First-principles data

When PdNb2Se5S [Cm] is calculated with HSE06+D3(BJ) (remark: doubtful: it includes the strain energy of another functional's geometry), the alloy formation enthalpy from the C2/m parent compounds PdNb2S6 and PdNb2Se6 is 0.878 meV atom⁻¹.